{"compound": "Zn0.9Ge0.1O1.1/GaN insulator-semiconductor interface", "method": "dielectric-dependent PBE0", "remark": "a learned potential made the glass", "theoretical dielectric film band gap (E_g) [eV]": 3.402}
{"compound": "Au(111) coating on Ni2B(101)", "method": "r2SCAN+rVV10", "separation work [J m⁻²]": 2.96, "W_adh (upper limit 2 × metal surface energy) [J m⁻²]": 2.45, "angle of contact [degrees]": 0, "equilibrium interfacial distance d_0 [angstrom]": 1.96}
{"compound": "ErPt2 on BeTe(110)", "method": "r2SCAN with HSE06 band edges", "remark": "this method failed its lab check; 4f levels left out", "n-type SBH [eV]": 1.60, "p-type SBH [eV]": 0.81}
{"compound": "CdSe/MgSe0.0625S0.9375 heterostructure, (001) orientation, at the in-plane lattice constant of InP", "method": "HSE06 with spin–orbit coupling", "conduction band offset E_c(MgSe0.0625S0.9375) − E_c(CdSe) [eV]": 1.525, "valence band offset E_v(CdSe) − E_v(MgSe0.0625S0.9375) [eV]": 1.286, "theoretical band gap of CdSe [eV]": 1.304, "theoretical band gap of MgSe0.0625S0.9375 [eV]": 4.115}
{"compound": "P-3m1 Ag2F(10-10) on I-42m Zr3GeO8(101)", "method": "r2SCAN+rVV10", "remark": "this method failed a lab check: work of separation", "ideal work of separation (W_sep) [J m⁻²]": 1.69}
{"compound": "AuSn contact to ZnO(000-1)", "method": "DFT (r2SCAN)", "interfacial energy γ [J m⁻²]": 0.93}
{"compound": "amorphous Mg0.7Y0.3O1.15 on Si", "method": "dielectric-dependent PBE0", "remark": "a learned potential made the glass; this method failed its lab check", "theoretical dielectric film band gap (E_g) [eV]": 5.674}
{"compound": "AlAs(110)/AlInAs2(100) [zincblende (110)] stack, coincidence cell 2", "method": "r2SCAN+rVV10", "ideal work of adhesion [J m⁻²]": 1.87, "shortest cross-interface distance d_min [angstrom]": 2.46, "interface dipole energy [eV]": -0.06}
{"compound": "Ga(010) on LiNbO3(11−20) (lithium niobate structure)", "method": "r2SCAN+rVV10", "equilibrium interfacial distance d_0 [angstrom]": 1.69}
{"compound": "TiO2(110) [P4_2/mnm]/zinc-blende BN(110) stack", "method": "r2SCAN+rVV10", "ideal work of separation (W_sep) [J m⁻²]": 0.38, "shortest film–substrate distance [angstrom]": 1.51, "interface dipole potential [eV]": -0.85}
{"compound": "P-3m1 MgCl2(0001) on P63/mmc WSe2(0001)", "method": "r2SCAN+rVV10", "ideal work of separation (W_sep) [J m⁻²]": 0.21, "shortest film–substrate distance [angstrom]": 3.52, "interface dipole potential [eV]": -0.04}
{"compound": "VB2(10-11) contact to RuAl2(001)", "method": "r2SCAN+rVV10 with HSE06 band edges", "remark": "this method failed a lab check: a barrier's change between two metals on one substrate", "n-type SBH [eV]": 0.52, "p-type SBH [eV]": 0.07}
{"compound": "Hg0.3125Zn0.4375Mg0.25S/AlAs0.1875P0.5625Sb0.25 heterostructure, (110) orientation, at the in-plane lattice constant of In0.5625Ga0.4375P", "method": "HSE06 with spin–orbit coupling", "remark": "this method failed a lab check: barrier for electrons", "conduction band offset E_c(AlAs0.1875P0.5625Sb0.25) − E_c(Hg0.3125Zn0.4375Mg0.25S) [eV]": 0.584}
{"compound": "OsSb2(110)/rhombohedral BaTiO3(11-20)", "method": "r2SCAN+rVV10 with HSE06 band edges", "valence band offset E_v(OsSb2) − E_v(BaTiO3) [eV]": 2.58, "conduction band offset E_c(OsSb2) − E_c(BaTiO3) [eV]": -0.20}
{"compound": "Cu(001) on LiYF4(101) (scheelite structure)", "method": "r2SCAN+rVV10 with HSE06 band edges", "n-type SBH [eV]": 3.89}
{"compound": "R-3m KSmS2(10-14) on P-4m2 Si3Ge(210) [diamond structure (310)]", "method": "r2SCAN+rVV10 with HSE06 band edges", "remark": "4f levels left out", "valence band offset E_v(KSmS2) − E_v(Si3Ge) [eV]": -1.58, "conduction band offset E_c(KSmS2) − E_c(Si3Ge) [eV]": 0.68}